Simulation summary

monoclinic As3Be2PSn2 (C2), As vacancy (VAs), crystallographic site 2a located at 0, 0.8, 0
functional: r2SCAN with HSE06 band edges
unpaired electrons (charge +1): 0.00
unpaired electrons (charge 0): 1
unpaired electrons (charge -1): 0.00

tetragonal Ag2GeMgS4 (I-4), Sb substituting for Ge (SbGe)
functional: r2SCAN with HSE06 band edges
unpaired electrons (charge +1): 0.00
unpaired electrons (charge 0): 1
unpaired electrons (charge -1): 0.00